| Crystal | Case | Theory | Remark | Result |
|---|---|---|---|---|
| the gas-phase dissociative ionization e⁻ + Y(SH) → Y + SH⁺ + 2 e⁻ | - | r2SCAN-D4//ωB97X-D3(BJ) | not checked against measurements; an atom's spin-orbit lowering may be too small | thermochemical threshold energy at 0 K 13.99 eV |
| shorted capacitor of monoclinic (P21/c) Hf0.5Zr0.5O2 (001) between Si-ended CoSi2(001) electrodes | 8 cation planes thick, ordered alloy, clamped to the polar phase's lattice, twofold axis a along the polar phase's long axis, fluorite-type CoSi2 strained to fit the film, abrupt single-domain model | LDA on r2SCAN+rVV10 geometries | the same calculation in HSE06 missed its lab check; the electrode is strained by up to 5.1% | electron barrier (mean of both interfaces) 0.49 eV; hole barrier (mean of both interfaces) 3.25 eV |
| polar orthorhombic (Pca21) Hf0.5Zr0.5O2 | (011) film at 0% biaxial strain, one quasi-random Hf16Zr16O64 cell, single domain, axis 1 the long one and 3 along the polarization as counted from fluorite | PBEsol | not checked against measurements | piezoelectric constant e33 -1.43 C/m²; piezoelectric constant e31 -1.54 C/m²; piezoelectric constant e32 -1.58 C/m²; piezoelectric constant e15 -0.24 C/m²; piezoelectric constant e24 0.73 C/m² |
| Si₂N dangling-bond center near the Si(001)–Si2N2O interface after H addition | 0.4 Å into the amorphous Si2N2O from interface 1 | HISS | one site in one model; one charge is only metastable; a lower structure may be missing; the same calculation in HSE06 missed its lab check | transition level above valence band of Si (+1/0) -0.45 eV |
| HfCl4 adsorbed on bare AlN(10-10) | coverage 1.08 per nm², intact | r2SCAN+rVV10 | - | net Bader charge on the adsorbate -0.71 e; vacuum level shift on adsorption 0.25 eV |
| Mo(C2H5)F* dissociation into MoF* and C2H5* on Mo(110) | - | rev-vdW-DF2 | - | Mo-C distance in the transition state (breaking bond) 3.19 Å; magnitude of the transition state's imaginary frequency (rigid slab) 44 cm-1; net Bader charge on the adsorbate in the transition state -0.56 e; zero-point correction to the forward barrier -0.02 eV |
| aqueous-phase reaction between HF and Si(OH)(SiH3)3 forming SiF(OH)(SiH3)2 and SiH4 | undissociated molecules at 1 mol/L in pure water, no explicit solvent | PBE0-D3(BJ)/SMD//B3LYP-D4 | checked against only a few measurements; the continuum hydrates HF too weakly | Gibbs energy of reaction at 25 °C -108.3 kJ/mol |
| silicon (100)-(2×1) with a single fluorine on each dimer atom | etch step (*Si)2SiF2 → the surface without it + SiF2(g) (SiF2 leaving; once the site has reacted with 1 F2), 1.18 nm² cell | RPBE//r2SCAN+rVV10 | r2SCAN+rVV10 missed its lab check on barriers; the saddle may be that of another motion | activation barrier 2.19 eV; reverse barrier (from the adsorbed products) 0.11 eV; overall barrier (largest rise from any state to a later one, desorption included) 2.19 eV |
| reduced-density amorphous InGaZnO4 (ρ = 5.53 g cm⁻³) | hydroxyl's O at interstitial H (charge +1) | r2SCAN ΔSCF | a learned potential made the glass; without the cell's charged background, about 0.2 eV higher per unit of positive charge; some sites aren't minima in HSE06; some sites include a lasting rearrangement of the glass | core-level O 1s binding-energy shift (relative to its element's mean in the defect-free film, mean over the 3 sites where it's bonded to 3 In) 1.27 eV; core-level O 1s binding-energy shift (relative to its element's mean in the defect-free film, mean over the 4 sites where it's bonded to 1 In and 1 Ga) 1.69 eV; core-level O 1s binding-energy shift (relative to its element's mean in the defect-free film, mean over the 3 sites where it's bonded to 1 In, 1 Ga and 1 Zn) 1.78 eV |
| 4H-SiC(0001) with H on all other sites | reaction SiCl2(g) → SiCl2* (addition to dangling bonds; the Si atom bridges the two sites) at two neighbouring top atoms (bare Si and bare Si), 0.98 nm² cell | r2SCAN+rVV10 | this method missed its lab check on barriers; a spin crossing wasn't calculated; no saddle was found | activation barrier (from the start of the path) 0.00 eV |
| one Na atom on free-standing monolayer 1H-WSe2 with one W vacancy | where it lands from above, in a periodic sheet of 80 atoms | HSE06+rVV10 on r2SCAN+rVV10 geometries | - | highest filled level relative to the vacuum (on the atom's side) -4.67 eV; lowest empty level relative to the vacuum (on the atom's side) -3.97 eV |
| pair of neutral O and Ag atoms in vacuum | lowest electronic state found, positive if the Ag end is positive | scalar-relativistic r2SCAN | - | dipole moment (0.5 Å apart) -1.55 D; dipole moment (0.6 Å apart) -1.65 D; dipole moment (0.7 Å apart) -2.19 D; dipole moment (0.8 Å apart) -2.51 D; dipole moment (0.9 Å apart) -2.40 D; dipole moment (1 Å apart) -1.84 D |